| crystal | symmetry | system | method | result | expt. |
|---|---|---|---|---|---|
| berlinite (AlPO4) | P3221 | - | derived from the RPA on the volume (on r2SCAN's orbitals) | RPA mass density 2.62 g/cm³ | density 2.618 g/cm³ (berlinite, hexagonal, X-ray) |
| CoHfS3 | P21/m | - | r2SCAN+rVV10 | largest atomic magnetic moment 2.14 μB; magnetization 0.00 T | - |
| Nb5O7 | Cmmm | - | DFT (r2SCAN) | shear modulus 94 GPa; tensile modulus 247 GPa | - |
| Hf2Ni9Sn | P-3m1 | (10-11) surface, no spin | DFT-PBEsol | E_vac − EF 4.27 eV | - |